First-principles data

CoRh₃Pt₂Al₈ (Cm, No. 8) by SevenNet-l3i5 (machine-learned potential) -> ΔH_f -0.9 eV/atom